{"compound": "CaCdC2O6", "space_group": "R-3, #148", "system": "B_C, 1 in 8", "method": "vdW-DF-cx", "remark": "doubtful: it includes the strain energy of another functional's geometry", "energy of substitution [eV]": -0.94}
{"compound": "SiWO4 (100)", "space_group": "Cmmm, #65", "system": "6.4 Å film", "method": "DFT (LDA)", "density of states within about 0.2 eV of the Fermi energy [states/eV per atom]": 0.096}